Simulation summary

Q: What does HSE06 give for Au(Pt) (next to 8 Al, 2 Cu and 1 Pt) in monoclinic Pt₂NiCuAl₆ in Cm, No. 8 (1 out of 6)?
A: The DOS within ~0.4 eV of E_F is 0.164 states/eV per atom.

Task: estimate the HSE06 result for Vac(Fe)× in monoclinic MnFe₂Co₃Ni₆ in P2/m, No. 10 (periodic cell with 24 atoms) (remark: doubtful: the run may have ended in a false, metastable or unconverged electronic or spin state).
Answer: DOS within ~0.4 eV of E_F 0.287 states/eV per atom, spin polarisation in the vicinity of the Fermi level -25.32 % and net spin magnetisation per cell 37.18 μ_B

Task: estimate the LDA result for a neutral Te interstitial in TiSn3S6Te2 in P3m1 (36-atom cell) (remark: doubtful: the cells may differ in a second way, such as a distortion that only some of them made, so their differences needn't come from the stated change).
Answer: DOS within ~0.4 eV of E_F 0.365 states/eV per atom

Task: estimate the HSE06 result for Cl(C) (site 1 of 4) in rhombohedral Ta₇NbC₈ in R3̄m, No. 166 (12.5% Cl doping).
Answer: DOS within ~0.4 eV of E_F 0.249 states/eV per atom

Task: estimate the rev-vdW-DF2 result for Sn substituting for Mg (next to 3 Ag, 4 Au, 6 Mg and 1 Rh) in Mg4RhAu2Ag in R-3m (1 in 16).
Answer: DOS within ~0.4 eV of E_F 0.303 states/eV per atom

Q: What does r2SCAN give for Ge(Sn) (site 1 of 3) in trigonal Sn₃Si₁₁C₂ in P3m1, No. 156 (1 out of 9)?
A: The DOS within ~0.4 eV of E_F is 0.087 states/eV per atom.

Q: What does r2SCAN give for Zr(Mo)× (site 3 of 3) in trigonal Zr₂TiMo₃N₆ in P312, No. 149 (periodic cell with 36 atoms)?
A: The DOS within ~0.4 eV of E_F is 0.360 states/eV per atom.

Task: estimate the WC result for tetragonal RhPdGa in I4mm, No. 107.
Answer: DOS within ~0.4 eV of E_F 0.682 states/eV per atom